First-principles data

GGA-PBEsol run on KLiTe in P4/nmm, As-on-Te substitution (AsTe), 1-in-8 doping, with -1% equibiaxial strain parallel to (001) finished: ΔE_sub = 2.48 eV
rev-vdW-DF2 run on LiBiPb2O6 in R3, Zr-on-Pb substitution (ZrPb) (site 2 of 2), 1/6 substitution (remark: doubtful: it includes the strain energy of another functional's geometry) finished: ΔE_sub = -7.55 eV
revPBE+D3(BJ) run on zinc-blende gallium nitride in F-43m, Si-on-Ga substitution (SiGa), 1/16 substitution (remark: doubtful: it includes the strain energy of another functional's geometry) finished: ΔE_sub = 0.00 eV
GGA-PBEsol run on Ga3PAs2 in Imm2, Se-on-P substitution (SeP), 1/5 substitution (remark: doubtful) finished: ΔE_sub = 0.60 eV
r2SCAN+D3(BJ) run on MoVS4 in P-6m2, Cl-on-S substitution (Cl_S) (next to 3 Mo), 1/16 substitution (remark: doubtful: it includes the strain energy of another functional's geometry) finished: ΔE_sub = 0.78 eV
PET-OMat-S (machine-learned potential) run on SiSn in P3m1, P substituting for Si (next to 1 Si and 3 Sn), 1 in 12 finished: ΔE_sub = -0.07 eV
GGA-PBEsol run on willemite-II silicon nitride in I-43d, Ge-on-Si substitution (GeSi), 1/12 substitution finished: ΔE_sub = 2.38 eV
PBE+D3 run on orthorhombic silicon disulfide in Ibam, As-on-S substitution (AsS), 1/24 substitution (remark: doubtful: it includes the strain energy of another functional's geometry) finished: ΔE_sub = 2.12 eV